Calculated properties

Calculations on Rh2As (space group Fm-3m) with LAK (remark: not checked against measurements) yield a resistivity–mean free path product, constant-λ approximation of 10.3 ×10⁻¹⁶ Ω m². With r2SCAN, we obtain for the Σ3 (111)[1-10] symmetric tilt grain boundary (coherent twin) in fcc Al a closest Al-Al approach of 2.82 Å. With LAK on r2SCAN geometries, we obtain for an O atom (bonded to 2 Ga and 1 Zn at 1.81 to 1.95 Å) in InGaZnO$_{4}$ quenched into the amorphous state at 3 K ps⁻¹ (defect-free, quenched sample 1) (remark: such values missed their lab check; a learned potential made the glass) a NQCC C_Q for ¹⁷O of 4.42 MHz. Calculations on the aqueous oxidation of the Si-H bond of Si(OH)-H on an edge of a ten-atom cage cut from silicon and capped with H, as on a (100) face (a cluster model of silicon) by peracetic acid (3 further explicit waters, etchant at 1 mol/L, an alternative to the lowest path found, one-step oxidation) with PBE0-D3(BJ)/SMD//B3LYP-D4 (remark: this method missed its lab check) yield a free energy of activation ΔG$_{act}$ (25 °C, max. rise from reactants or any prior minimum) of 96.8 kJ mol⁻¹. Calculations on the reaction 2 As (top layer) → As2(g) + a dimer vacancy (desorption of a group V dimer) at the two atoms of one dimer (bare As and bare As) on clean Si(001)-2x1 (2.36 nm² cell) with RPBE//r2SCAN+rVV10 (remark: not checked against measurements; its electronic state is in doubt; no saddle was found) yield an E$_{act}$ of 4.25 eV. With r2SCAN+rVV10 on rescaled rev-vdW-DF2 geometries, we obtain for the NiSi(111) slab with one In atom substituted at the Si site 0.3 Å below its Ni/Si-terminated surface (axes b < a < c) (remark: the same calculation in rev-vdW-DF2 missed its lab check on pure metals) a substitution energy of In for Si (In referenced to gas-phase InH$_{3}$ minus 3/2 H$_{2}$, Si to solid Si) of -2.09 eV and a ΔE$_{seg}$ (this site minus the equivalent site at 4.9 Å depth) of -1.32 eV. Calculations on an unsupported 2-cation-layer slab model of the rutile (P42/mnm) TiO$_{2}$ (110) surface (bare) with r2SCAN on r2SCAN+rVV10 geometries (remark: not checked against measurements) yield a surface energy per unit area (mean of both faces) of 0.50 J/m² and an abs(E$_{vac}$(top face) − E$_{vac}$(bottom face)) of 0.00 eV. Calculations on the gas-phase dissociative electron attachment e⁻ + AlCl2(NEt2) → AlCl2 + NEt2⁻ with B2GP-PLYP-D3(BJ)//ωB97X-D3(BJ) (remark: not checked against measurements) yield a thermodynamic threshold (T = 0 K) of 3.32 eV.